First-principles data

[GGA-PBEsol] Sn3Y2La3 (P63/mcm, no. 193), neutral yttrium self-interstitial, 32-atom supercell, elemental reference states: defect formation enthalpy ΔHf = 1.01 eV
[HSE] Zn7S4Se3 (R3, no. 146), neutral sulfur vacancy (site 2 of 2), 28-atom supercell, elemental reference states: defect formation enthalpy ΔHf = 4.00 eV